## rock-salt AgCl, +1.6% biaxial strain in the (111) plane
PBE+D3(BJ) results
lowest Γ-point phonon frequency excluding acoustic modes (imaginary reported as negative): 106.6 cm-1

## hcp Fe (P6$_{3}$/mmc, #194)
optB88-vdW results
lowest Γ-point phonon frequency excluding acoustic modes (imaginary reported as negative): 249.8 cm-1

## ordered In$_{0.5}$Ga$_{0.375}$Al$_{0.125}$N (P$\bar{4}$, #81)
GFN1-xTB (tight binding) results
lowest Γ-point phonon frequency excluding acoustic modes (imaginary reported as negative): 73.38 cm-1

## ordered Si$_{0.5}$Ge$_{0.5}$ (P2$_{1}$/m, #11)
LDA results
lowest Γ-point phonon frequency excluding acoustic modes (imaginary reported as negative): 84.85 cm-1

## ordered Cd$_{0.5}$Zn$_{0.5}$Se (P3m1, #156), -0.5% biaxial strain in the (0001) plane
PBEsol results
lowest Γ-point phonon frequency excluding acoustic modes (imaginary reported as negative): 38.63 cm-1

## 2H-Ge, -3% biaxial strain in the (0001) plane
GFN1-xTB (tight binding) results
lowest Γ-point phonon frequency excluding acoustic modes (imaginary reported as negative): 44.54 cm-1

## NbLuO$_{2}$ (R$\bar{3}$m, #166)
MACE-MPA-0 (machine-learned potential) results
lowest Γ-point phonon frequency excluding acoustic modes (imaginary reported as negative): 122.3 cm-1

## GeZn3O4 (P3m1)
MACE-MPA-0 (machine-learned potential) results
lowest Γ-point phonon frequency excluding acoustic modes (imaginary reported as negative): 27.47 cm-1

## In$_{2}$YN$_{3}$ (P$\bar{3}$m1, #164)
PET-MAD-S 1.6+D3(BJ) (machine-learned potential) results
lowest Γ-point phonon frequency excluding acoustic modes (imaginary reported as negative): 106.5 cm-1

## Hf3Si3N8 (C2)
MACE-MPA-0+D3(BJ) (machine-learned potential) results
lowest Γ-point phonon frequency excluding acoustic modes (imaginary reported as negative): 78.02 cm-1

## Ni$_{2}$PtCo (Pmmm, #47)
EAM (force field) results
lowest Γ-point phonon frequency excluding acoustic modes (imaginary reported as negative): 89.59 cm-1

## ordered AlP$_{0.5}$As$_{0.5}$ (R3m, #160), +2.25% biaxial strain in the (11-20) plane
PBEsol results
lowest Γ-point phonon frequency excluding acoustic modes (imaginary reported as negative): 89.22 cm-1

## Ni$_{2}$Si (I4/mmm, #139), on the lattice of Pt2Si
PBE results
lowest Γ-point phonon frequency excluding acoustic modes (imaginary reported as negative): 113.0 cm-1

## Al$_{2}$NP (P3m1, #156), -1.2% biaxial strain in the (0001) plane
PET-OMat-S (machine-learned potential) results
lowest Γ-point phonon frequency excluding acoustic modes (imaginary reported as negative): 160.8 cm-1

## GeSSe (P3m1, #156), -1.6% biaxial strain in the (0001) plane
PBE+D3(BJ) results
lowest Γ-point phonon frequency excluding acoustic modes (imaginary reported as negative): 121.9 cm-1

## Cd4Sb6ICl (C2)
PET-OMat-S (machine-learned potential) results
lowest Γ-point phonon frequency excluding acoustic modes (imaginary reported as negative): 24.42 cm-1

## Cu$_{3}$Ni (Pm$\bar{3}$m, #221)
PBEsol results
lowest Γ-point phonon frequency excluding acoustic modes (imaginary reported as negative): 187.2 cm-1

## Si (Ia$\bar{3}$, #206), +3% biaxial strain in the (001) plane
PET-MAD-S 1.6 (machine-learned potential) results
lowest Γ-point phonon frequency excluding acoustic modes (imaginary reported as negative): 175.2 cm-1

## ordered Ba$_{0.5}$Ca$_{0.5}$TiO$_{3}$ (P4mm, #99), on the lattice of BaSrTi2O6
PBE results
lowest Γ-point phonon frequency excluding acoustic modes (imaginary reported as negative): -50.45 cm-1
average ε$_{∞}$: 5.743
n$_{∞}$ (orientational average): 2.396
birefringence (n$_{e}$ − n$_{o}$): -0.156

## 2H-SiC (P6$_{3}$mc, #186), +1.5% biaxial strain in the (0001) plane, other dimensions held
EDIP (force field) results
lowest Γ-point phonon frequency excluding acoustic modes (imaginary reported as negative): 294.9 cm-1

## TiTaCSn (P3m1, #156)
SevenNet-l3i5 (machine-learned potential) results
lowest Γ-point phonon frequency excluding acoustic modes (imaginary reported as negative): -68.70 cm-1

## TiSi (Cmmm), -2.4% uniaxial strain along [001], other dimensions held
PBE results
lowest Γ-point phonon frequency excluding acoustic modes (imaginary reported as negative): 139.3 cm-1

## L10 NiFe (P4/mmm)
LDA results
lowest Γ-point phonon frequency excluding acoustic modes (imaginary reported as negative): 213.9 cm-1

## B$_{2}$PN, ultrathin sheet
GFN1-xTB (tight binding) results
lowest Γ-point phonon frequency excluding acoustic modes (imaginary reported as negative): -162.2 cm-1